Computed values

Calculations on solid Zn2(C8H18NO)2(Et)2 (C8H18NO has SMILES CC(CC(C)(C)[O-])N(C)C) (molecular solid, space group: P-1, formula units per primitive cell: 1) with PBE0-D4//rev-vdW-DF2 (remark: the same calculation in rev-vdW-DF2 missed its lab check on differences between like compounds; melting and decomposition are ignored; this method overstates metal-organics' vapor pressures, on average over tenfold) yield a log10(p_vap/Pa) at 25 °C of -1.8, a log10(p_vap/Pa) at 125 °C of 3.1, a log10(p_vap/Pa) at 175 °C of 4.8, a log10(p_vap/Pa) at 225 °C of 6.1 and a sublimation temperature T_sub at a vapour pressure of 1 mmHg of 372 K.

With r2SCAN+rVV10//rev-vdW-DF2, we obtain for the Al(NH3)Cl3 crystal (molecular crystal, orthorhombic, Pbca, Z = 8) (remark: the same calculation in rev-vdW-DF2 missed its lab check on differences between like compounds; melting and decomposition are ignored) a log10(p_vap/Pa) at 25 °C of -4.5, a log10(p_vap/Pa) at 125 °C of 0.3, a log10(p_vap/Pa) at 175 °C of 1.8, a log10(p_vap/Pa) at 225 °C of 3.1 and a sublimation temperature T_sub at a vapour pressure of 1 mmHg of 459 K.

With r2SCAN-D4//rev-vdW-DF2, we obtain for solid Ti(C8H11)Br3 (C8H11 has SMILES Cc1cc[c-](C)c1C) (molecular crystal, SG P-1, 2 f.u./primitive cell) (remark: the same calculation in rev-vdW-DF2 missed its lab check on differences between like compounds; melting and decomposition are ignored; this method overstates metal-organics' vapor pressures, on average over tenfold) a log10(p_vap/Pa) at 25 °C of 0.4, a log10(p_vap/Pa) at 75 °C of 2.6, a log10(p_vap/Pa) at 125 °C of 4.2, a log10(p_vap/Pa) at 175 °C of 5.5 and a sublimation temperature T_sub at a vapour pressure of 1 mmHg of 336 K.

Calculations on solid Cu(C7H11N2)(C5H12Si) (C7H11N2 has SMILES CC([NH-])=CC1=NCCC1, C5H12Si has SMILES C=C[Si](C)(C)C) (molecular crystal, SG P21/c, 4 f.u./primitive cell) with r2SCAN+rVV10//rev-vdW-DF2 (remark: the same calculation in rev-vdW-DF2 missed its lab check on differences between like compounds; melting and decomposition are ignored) yield a log10(p_vap/Pa) at 25 °C of -2.0, a log10(p_vap/Pa) at 50 °C of -0.5, a log10(p_vap/Pa) at 100 °C of 1.9, a log10(p_vap/Pa) at 150 °C of 3.7 and a sublimation temperature T_sub at a vapour pressure of 1 mmHg of 378 K.

With rev-vdW-DF2, we obtain for solid In(Me)3 (molecular crystal, SG P42/n, 8 f.u./primitive cell) (remark: this method missed its lab check on differences between like compounds; melting and decomposition are ignored; this method overstates metal-organics' vapor pressures, on average over tenfold; the crystal has an imaginary mode; a very soft mode may overstate the entropy and pressure; this functional's sublimation energies depend on the pseudopotentials) a log10(p_vap/Pa) at -75 °C of -1.7, a log10(p_vap/Pa) at -25 °C of 1.6, a log10(p_vap/Pa) at 25 °C of 3.8 and a sublimation temperature T_sub at a vapour pressure of 1 mmHg of 258 K.

Calculations on the Hf(C5H5)2Cl2 crystal (hypothetical P-1 molecular crystal with 4 formula units in the primitive cell, packing taken from the Zr analog) with rev-vdW-DF2 (remark: this method missed its lab check on differences between like compounds; melting and decomposition are ignored; this method overstates metal-organics' vapor pressures, on average over tenfold; this functional's sublimation energies depend on the pseudopotentials) yield a log10(p_vap/Pa) at 25 °C of -3.3, a log10(p_vap/Pa) at 100 °C of 0.5, a log10(p_vap/Pa) at 150 °C of 2.2, a log10(p_vap/Pa) at 200 °C of 3.6 and a sublimation temperature T_sub at a vapour pressure of 1 mmHg of 420 K.

With r2SCAN+rVV10//rev-vdW-DF2, we obtain for solid W(C4H6)(CO)4 (C4H6 has SMILES C=CC=C) (hypothetical P-1 molecular crystal with 2 formula units in the primitive cell, packing taken from the Cr analog) (remark: the same calculation in rev-vdW-DF2 missed its lab check on differences between like compounds; melting and decomposition are ignored) a log10(p_vap/Pa) at 0 °C of -1.6, a log10(p_vap/Pa) at 25 °C of -0.2, a log10(p_vap/Pa) at 50 °C of 1.0, a log10(p_vap/Pa) at 100 °C of 3.0 and a sublimation temperature T_sub at a vapour pressure of 1 mmHg of 349 K.

Calculations on solid Al2(C5H10N)2H4 (C5H10N has SMILES C1CC[N-]CC1) (molecular crystal, space group P21/c, 2 formula units per primitive cell) with r2SCAN-D4//rev-vdW-DF2 (remark: the same calculation in rev-vdW-DF2 missed its lab check on differences between like compounds; melting and decomposition are ignored; this method overstates metal-organics' vapor pressures, on average over tenfold; a very soft mode may overstate the entropy and pressure) yield a log10(p_vap/Pa) at 25 °C of 0.2, a log10(p_vap/Pa) at 75 °C of 2.5, a log10(p_vap/Pa) at 125 °C of 4.1, a log10(p_vap/Pa) at 175 °C of 5.5 and a sublimation temperature T_sub at a vapour pressure of 1 mmHg of 340 K.